{"compound": "ScPtPdIn", "space_group": "No. 216", "system": "(110) face, 4.6 Å film", "method": "PBEsol+DMFT", "computed bandgap [eV]": 0.00}
{"compound": "Sn2PtS6", "space_group": "No. 148", "system": "freestanding sheet, 2 layers", "method": "HSE06+D3", "computed minimum direct band gap [eV]": 2.840}
{"compound": "Sr2Ni3", "space_group": "No. 164", "method": "MACE-MPA-0 (machine-learned potential)", "remark": "without LO-TO splitting", "highest Γ-point phonon frequency [cm-1]": 242}
{"compound": "Rh3NiB2", "space_group": "C2/m", "method": "r²SCAN", "lattice constant a [Å]": 11.96, "unit-cell edge length b [Å]": 3.264, "c [Å]": 7.525, "mass per unit volume [g/cm³]": 9.550, "avg. NN distance rNN [Å]": 2.096, "conventional unit cell angle β [deg]": 112.9}